Calculated properties

Sn [Ia-3, No. 206], uniaxial strain ∥ [001]: -2% by PET-MAD-S 1.6 (machine-learned potential) => strain energy 2.208 meV per atom, axial stress under uniaxial loading (tensile positive) -1.104 GPa
Pb2TiSnO6 [Fm-3m], -1% uniaxial strain along [110] by MACE-MPA-0 (machine-learned potential) => strain energy -0.061 meV per atom, axial stress under uniaxial loading (tensile positive) -0.948 GPa
zinc-blende AlAs [F-43m], +1.2% uniaxial strain along [001] by GFN1-xTB (tight binding) => strain energy 0.466 meV per atom, axial stress under uniaxial loading (tensile positive) 0.602 GPa
CuGaW<sub>2</sub>O<sub>8</sub> [P2, No. 3], uniaxial strain ∥ [001]: -1.2% by r2SCAN+D3(BJ) => strain energy 1.136 meV per atom, axial stress under uniaxial loading (tensile positive) -2.837 GPa
SrSbP [P4/nmm, No. 129], (001) in-plane biaxial strain of +0.8% by r2SCAN meta-GGA => strain energy 1.342 meV per atom, average in-plane stress (σ<sub>xx</sub> + σ<sub>yy</sub>)/2 (tensile > 0) 0.956 GPa
RuNiGe<sub>2</sub> [P2<sub>1</sub>, No. 4], (010) in-plane biaxial strain of +3% by DFT (PBE) => strain energy 15.71 meV per atom, average in-plane stress (σ<sub>xx</sub> + σ<sub>yy</sub>)/2 (tensile > 0) 5.974 GPa
wurtzite ZnO [P63mc], +3% uniaxial strain along [0001], other dimensions held by DFT (PBEsol) => strain energy 6.862 meV per atom, axial stress under uniaxial loading (tensile positive) 6.452 GPa
Ag6Cr2O8BrCl [P4mm], -1% uniaxial strain along [100] by PET-MAD-S 1.6+D3(BJ) (machine-learned potential) => strain energy 0.269 meV per atom, axial stress under uniaxial loading (tensile positive) -0.538 GPa
TiVO<sub>4</sub> [I-4m2, No. 119], (110) in-plane biaxial strain of +2.4% by PET-OMat-S (machine-learned potential) => strain energy 8.170 meV per atom, average in-plane stress (σ<sub>xx</sub> + σ<sub>yy</sub>)/2 (tensile > 0) 4.511 GPa
SnCuO2, sheet, +3% uniaxial strain in its plane, at right angles to a shortest lattice vector by DFT (PBEsol) => strain energy 3.139 meV per atom, in-plane uniaxial stress (+ tensile, − compressive) 1.198 N/m
Pt3Al7 [Im-3m], -3% biaxial strain in the (110) plane by PET-MAD-S 1.6 (machine-learned potential) => strain energy 18.92 meV per atom, average in-plane stress (σ<sub>xx</sub> + σ<sub>yy</sub>)/2 (tensile > 0) -6.240 GPa
CsCl [Pm-3m, No. 221], ε<sub>biax</sub> = -4.5% in the (110) plane, all other strains zero by DFT (PBE) => strain energy 20.57 meV per atom, average in-plane stress (σ<sub>xx</sub> + σ<sub>yy</sub>)/2 (tensile > 0) -2.132 GPa
CsGaS<sub>2</sub>-mC16 [C2/c, No. 15], ε<sub>biax</sub> = +2.4% in the (001) plane, all other strains zero by RPBE => strain energy 2.858 meV per atom, average in-plane stress (σ<sub>xx</sub> + σ<sub>yy</sub>)/2 (tensile > 0) 0.462 GPa
PdNi3Si4 [Pm], +1.5% biaxial strain in the (100) plane by GFN1-xTB (tight binding) (remark: doubtful: it relaxed to a cell whose proportions differ from the given one's by over 8%) => strain energy 2.443 meV per atom, average in-plane stress (σ<sub>xx</sub> + σ<sub>yy</sub>)/2 (tensile > 0) 1.296 GPa
LiPbTiH<sub>6</sub> [F-43m, No. 216], (001) in-plane biaxial strain of +2% by PET-OMat-S (machine-learned potential) => strain energy 2.036 meV per atom, average in-plane stress (σ<sub>xx</sub> + σ<sub>yy</sub>)/2 (tensile > 0) 1.347 GPa
Al2Ga2SiO8 [C2/m], -0.8% uniaxial strain along [100] by PET-OMat-S (machine-learned potential) => strain energy 0.332 meV per atom, axial stress under uniaxial loading (tensile positive) -1.306 GPa